{"formula": "CuPtNiGa", "sg": "#216", "xc": "DFT (PBEsol)", "remark": "doubtful: it includes the strain energy of another functional's geometry", "formation enthalpy [eV atom⁻¹]": -0.35}
{"formula": "L12 PdPt3", "xc": "r2SCAN meta-GGA", "formation enthalpy [eV atom⁻¹]": -0.03}